Task: estimate the PET-MAD-S 1.6 (machine-learned potential) result for clinopyroxene MgGeO3 (uniaxial [001] strain of +3.6%, laterally clamped).
Answer: strain energy 10.71 meV/atom and stress along the uniaxial loading direction (positive for tension) 8.565 GPa

Q: What does WC give for PtBi4 intermetallic in P4/nbm, tetragonal (strained +1.8% in shear between [110] and [001]) (remark: doubtful: it includes the strain energy of another functional's geometry)?
A: The strain energy is 0.037 meV/atom.